Computed values

| Compound | Space group | Method | Remark | Result |
|---|---|---|---|---|
| ScGaAlN3 | I4mm | PBE | - | V/N 10 A^3/atom |
| Al4P3Sb | Cm | WC | doubtful | effective mass of electrons 0.32 m₀ |